DFT results

formula & case & functional & remark & stable charge state at the a-HfO2 VBM [e] & most stable charge state when EF lies at the CBM of a-HfO2 [e] \\
\hline
V_O near the a-HfO2/a-SiO2 interface & z = 1.2 Å into amorphous HfO2, with z = 0 at interface 1 & TASK & one site in one model; shallow levels aren't counted; a nearby site is lower; a lower state of another sort isn't counted; a lower structure may be missing & 2 & 0.00 \\